DFT results

Within DFT-HSE06, an As dangling bond (backed by one As, one Ga and one In) with added OH near the interface of Al<sub>2</sub>O<sub>3</sub> on As-terminated In<sub>0.5</sub>Ga<sub>0.5</sub>As(001) (in In<sub>0.5</sub>Ga<sub>0.5</sub>As, 1.3 Å from the lower As-terminated In<sub>0.5</sub>Ga<sub>0.5</sub>As(001)/Al<sub>2</sub>O<sub>3</sub> interface (no. 2)) (remark: one site in one model; one charge is only metastable; a lower structure may be missing; the passivant doesn't stay bonded at the defect; the defect moves or rebonds away from this site; its depth differs with its charge; this method missed its lab check) is found to have a transition level above valence band of In0.5Ga0.5As (-1/-2) of -0.24 eV.